Compound; Space group; Method; Remark; Result
ZrMn2O6; No. 162; r2SCAN; "not the ground state; without LO-TO splitting"; highest optical phonon frequency at Γ 767 cm^-1
InScAl6N8; P3m1; WC; -; electron effective mass m* 0.46 m₀
Ga4TeSe2S; No. 6; EV93; -; electron effective mass m* 0.27 m₀
AlGa3P2Bi2; No. 5; r2SCAN; -; "hole conductivity effective mass (directional harmonic mean) 0.085 m₀; E_mix (ref. Al2PBi and Ga2PBi, both I-42d) 2.800 meV per atom"